Computed values

Within DFT (r2SCAN), Ta2WRh (Fm-3m) is found to have a lowest optical phonon at the zone centre (negative if imaginary) of 148.6 cm⁻¹.

tetragonal Au4 Na1 P2 Rb1 (I4̄, #82) was studied in DFT (r2SCAN), where its volume equals 29.9 Å³/atom.

Within SevenNet-l3i5 (machine-learned potential), tetragonal La3 Sn1 Zn2 (P4/mmm, #123) is found to have a volume of 28.3 Å³/atom.

Within hybrid DFT (HSE06), rhombohedral Lu2 Mg1 O6 Rh1 (R3̄, #148) is found to have a net moment of 0.10 μB/atom.

monoclinic Br4 Cd1 Cl2 Ir1 Rb1 (C2, #5) (+1.2% biaxial strain in the (100) plane) was studied in hybrid DFT (HSE06), where its computed band gap equals 3.33 eV.

Rh4Ni (I4/m) (at 2.5 GPa) was studied in DFT (PBEsol), where its volume equals 12.8 Å³/atom.

monoclinic Al1 In1 O6 Y2 (Cm, #8) (-3% biaxial strain in the (100) plane) was studied in PET-MAD-S 1.6 (machine-learned potential) (remark: without LO-TO splitting), where its top optical phonon equals 791 cm-1.

monoclinic Pt1 S2 Se1 Sn1 (C2/m, #12) (-2.25% biaxial strain in the (010) plane) was studied in rVV10, where its lowest optical phonon at the zone centre (negative if imaginary) equals 27.10 cm⁻¹.